CuRh2Y5 in I4/mcm, no. 140; r2SCAN; Y 4d orbital occupancy per atom 2.0; DOS-weighted average of E − EF over occupied Y 4d states -1.86 eV; Rh 4d orbital occupancy per atom 8.4; DOS-weighted average of E − EF over occupied Rh 4d states -2.65 eV; Cu 3d orbital occupancy per atom 9.7; DOS-weighted average of E − EF over occupied Cu 3d states -2.86 eV
CaO4Ti2 in Pnma, no. 62; r2SCAN+U; net magnetization 0.00 μB/atom
AlCa2Na5O16P4 in Cc, no. 9; r2SCAN; electron mass 9° off the c-axis 0.51 mₑ; effective electron mass in the b direction 0.52 mₑ; effective mass of electrons at an angle of 9° to the normal of the (100) plane 0.55 mₑ
Ru6Ti5Zn in Immm, no. 71; r2SCAN; interband ε2 at 0.5 eV 51; interband ε2 at 0.75 eV 29; interband ε2 at 1 eV 17; interband ε2 at 1.25 eV 13; interband ε2 at 1.5 eV 23; interband ε2 at 2 eV 31
Al2Mg2Y in I4/mmm, no. 139; r2SCAN; L* 80; CIE a* 5; CIELAB yellow-blue coordinate b* 3; C* 6
Mo2RhTa3 in Cmmm, no. 65; r2SCAN; plasma frequency 4.53 eV; square root of the mean-square Fermi velocity 5.85 ×10⁵ m/s; ρ0λ product 14.7 ×10⁻¹⁶ Ω m²; lowest plasma frequency ωp 4.29 eV; ωp,max 4.70 eV; resistivity scaling figure of merit ρλ for the best axis 13.4 ×10⁻¹⁶ Ω m²
MgPdAs in P4/nmm; r2SCAN; interband ε2 at 3 eV 13; interband ε2 at 5 eV 8.2
Ba4OPSb in I4mm, no. 107; r2SCAN+rVV10; splitting of the top two valence bands 0.00 eV